* TeS2 (tellurium disulfide) (space group Ama2): r2SCAN+rVV10 bulk modulus K 14 GPa
* Sr2PdO3 (space group Immm): r2SCAN+rVV10 bulk modulus K 114 GPa
* Ti2VMoB8 (space group R3m): r2SCAN bulk modulus K 276 GPa
* NbFeSi (space group Pnma): r2SCAN bulk modulus K 183 GPa